YZn2Ga2 (P4/nmm), (100) surface, 6.1 Å film
functional: r2SCAN
remark: doubtful: the cells may differ in a second way, such as a distortion that only some of them made, so their differences needn't come from the stated change
DOS near EF (about ±0.2 eV): 0.301 states/eV per atom

SbScSr (No. 129)
functional: WC
DOS near EF (about ±0.2 eV): 1.284 states/eV per atom

Mg3VRh4 (P4/mmm)
functional: HSE06
remark: doubtful: the run may have ended in a false, metastable or unconverged electronic or spin state
DOS near EF (about ±0.2 eV): 0.396 states/eV per atom
spin polarisation in the vicinity of the Fermi level: 27.31 %
maximum spin magnetic moment on a single atom: 1.137 μ_B

Mo3Ta5 (No. 12), (010)-oriented surface, 6.4 Å film
functional: HSE06
DOS near EF (about ±0.2 eV): 0.730 states/eV per atom

Co4NiPt (No. 191), (11-20)-oriented surface, 8.0 Å film
functional: HSE12s
remark: doubtful: the cells may be in different spin or electronic states, so their differences needn't come from the stated change
DOS near EF (about ±0.2 eV): 0.270 states/eV per atom
spin polarisation in the vicinity of the Fermi level: -8.19 %
maximum spin magnetic moment on a single atom: 2.516 μ_B

NbSi (P213), (001) surface, 5.0 Å film
functional: WC
DOS near EF (about ±0.2 eV): 0.751 states/eV per atom

Cu8Si (No. 139)
functional: LDA
DOS near EF (about ±0.2 eV): 0.279 states/eV per atom

Hf3Fe2In (P4/mmm), (101) surface, 11.7 Å film
functional: HSE06
DOS near EF (about ±0.2 eV): 0.402 states/eV per atom

IrLaSn3 (No. 107)
functional: optPBE-vdW
DOS near EF (about ±0.2 eV): 0.356 states/eV per atom

AuV (No. 11), (010)-oriented surface, 6.9 Å film
functional: HSEsol+SOC
DOS near EF (about ±0.2 eV): 0.469 states/eV per atom

CaYS2, (110) film, about 11 Å thick ({100} on the underlying cubic axes), with Cd for the outermost Ca
functional: r2SCAN
DOS near EF (about ±0.2 eV): 0.317 states/eV per atom

ordered SrMg0.5Zn0.5 (No. 160), (11-20)-oriented surface, 9.5 Å film
functional: WC
DOS near EF (about ±0.2 eV): 0.841 states/eV per atom

InLa3Mg2 (No. 123), (110)-oriented surface, 11.0 Å film
functional: r2SCAN
DOS near EF (about ±0.2 eV): 1.048 states/eV per atom

WMo4Ge10 (Fmmm), (001) surface, 11.7 Å film
functional: LDA
DOS near EF (about ±0.2 eV): 0.670 states/eV per atom

MnN2Ni (No. 122), (110)-oriented surface, 6.0 Å film
functional: HSE06
DOS near EF (about ±0.2 eV): 0.171 states/eV per atom

Cu2MnRh5 (No. 139), (100)-oriented surface, 7.5 Å film
functional: r2SCAN
DOS near EF (about ±0.2 eV): 1.301 states/eV per atom
spin polarisation in the vicinity of the Fermi level: 35.60 %
maximum spin magnetic moment on a single atom: 4.243 μ_B

AgAu2GeSr (No. 44)
functional: HSE06
DOS near EF (about ±0.2 eV): 0.366 states/eV per atom

CuPt2 (No. 139)
functional: r2SCAN+SOC
DOS near EF (about ±0.2 eV): 0.956 states/eV per atom
Fermi-surface average of vF: 3.732 10⁵ m/s

CoNbTe2 (No. 64), two-dimensional (2D) nanosheet, 2 layers
functional: rVV10
DOS near EF (about ±0.2 eV): 0.906 states/eV per atom

Mo2PtTi3 (No. 123), (110)-oriented surface, 6.7 Å film
functional: PBEsol
DOS near EF (about ±0.2 eV): 1.264 states/eV per atom

Al5Co4Ta (No. 123)
functional: PBEsol
DOS near EF (about ±0.2 eV): 0.488 states/eV per atom
Hill shear modulus: 113.5 GPa
VRH-averaged elastic modulus E: 282.9 GPa
C11: 323.9 GPa
C12: 112.3 GPa
C13: 133.0 GPa

TaAs (P63/mmc), (10-10) surface, 14.4 Å film
functional: HLE17
DOS near EF (about ±0.2 eV): 0.664 states/eV per atom

Au3InMg4 (No. 166), (10-10)-oriented surface, 4.1 Å film
functional: r2SCAN
DOS near EF (about ±0.2 eV): 0.463 states/eV per atom

Y4HfN5 (I4/m), (110) surface, 21.3 Å film
functional: r2SCAN+SOC
DOS near EF (about ±0.2 eV): 0.204 states/eV per atom

Cu2PSe4 (No. 121)
functional: r2SCAN
DOS near EF (about ±0.2 eV): 0.843 states/eV per atom

AgCu2Ni (No. 139), (100)-oriented surface, 5.6 Å film
functional: TM
remark: doubtful
DOS near EF (about ±0.2 eV): 0.589 states/eV per atom

PdAu3 (P63/mmc), (10-10) surface, 9.8 Å film
functional: r2SCAN
DOS near EF (about ±0.2 eV): 0.300 states/eV per atom

VAl12 (Im-3), (001) surface, 7.5 Å film
functional: HSE06
remark: doubtful
DOS near EF (about ±0.2 eV): 0.295 states/eV per atom

Sc2Ti2Sn2N (I4/mmm)
functional: LDA
DOS near EF (about ±0.2 eV): 0.783 states/eV per atom

BaIn (No. 63), (010)-oriented surface, 12.4 Å film
functional: PBEsol
remark: doubtful
DOS near EF (about ±0.2 eV): 0.543 states/eV per atom

C5TaTi4 (No. 87)
functional: PBEsol
DOS near EF (about ±0.2 eV): 0.224 states/eV per atom
Hill shear modulus: 208.2 GPa
VRH-averaged elastic modulus E: 501.8 GPa
C11: 579.4 GPa
C12: 142.9 GPa
C13: 127.8 GPa

SnTe5 (P2/m)
functional: LDA
DOS near EF (about ±0.2 eV): 0.459 states/eV per atom